r2SCAN run on MgCu2SnSe4 (110) [Pmn21], 10.6 Å film finished: mean nearest-neighbor separation = 2.408 angstrom, film thickness t from the outermost nuclear positions = 10.00 angstrom, minimum interatomic distance = 2.302 angstrom
r2SCAN run on TaMo2N3 (10-10) [P-31m], 4.3 Å film finished: mean nearest-neighbor separation = 2.102 angstrom, film thickness t from the outermost nuclear positions = 2.708 angstrom, minimum interatomic distance = 2.087 angstrom